DFT results

- HfZrO4 (HZO) in #7, W–La defect pair (W_Hf–La_Zr), polar orthorhombic phase, Hf and Zr in alternate (001) planes, charge -3, spin 1, about C1 symmetry, nucleus: Zr with 7 O at 2.06 to 2.22 Å, 3.46 Å from the atom with the most spin: PBEsol on HSE06 geometries (remark: not checked against measurements) quadrupolar coupling constant of ⁹¹Zr 24.5 MHz
- monoclinic zirconium dioxide in #14, Mg–C defect pair (Mg_Zr–C_O), charge -1, spin 1/2, on the O site with 3 Zr at a mean 2.09 Å, about C1 symmetry, nucleus: Zr with 6 O at 2.10 to 2.29 Å and 1 C at 2.38 Å, 2.38 Å from the atom with the most spin: DD-PBE0 on HSE06 geometries (remark: this charge is never the stable one) quadrupolar coupling constant of ⁹¹Zr -47.2 MHz, atomic spin population (Voronoi partitioning) 0.088 electrons
- monoclinic hafnia in #14, Zr–Al defect pair (Zr_Hf–Al_Hf), charge 0, spin 1/2, about C1 symmetry, nucleus: Zr with 7 O at 2.05 to 2.42 Å, part of the defect, 4.75 Å from the atom with the most spin: HSE (remark: a lower, rearranged state exists) quadrupolar coupling constant of ⁹¹Zr -37.7 MHz, nuclear quadrupole coupling asymmetry η 0.12, atomic spin population (Voronoi partitioning) 0.000 electrons
- AlN (aluminum nitride), Zr–Zr defect pair (Zr_Al–Zr_Al), charge -1, spin 1/2, about Cs symmetry, nucleus: Zr with 5 N at 2.11 to 2.62 Å, part of the defect and with the most spin: PBEsol on HSE06 geometries (remark: not checked against measurements) quadrupolar coupling constant of ⁹¹Zr 31.1 MHz
- ZrSiO4 in I41/amd, vacancy of O next to a vacancy of Si, charge -1, spin 1/2, about C1 symmetry, nucleus: Zr with 8 O at 1.92 to 2.38 Å, 4.51 Å from the atom with the most spin: HSE (remark: this charge is never the stable one; the sign means little, as η is near 1) quadrupolar coupling constant of ⁹¹Zr 43.4 MHz, nuclear quadrupole coupling asymmetry η 0.91